{"formula": "Sc₈Al₃InSe₄", "sg": "No. 166", "xc": "PBEsol", "remark": "doubtful: the cell and its end members may not have kept one structure", "mixing energy relative to Sc₂InSe and Sc₂AlSe in the R3̄m structure [meV per atom]": 5.561}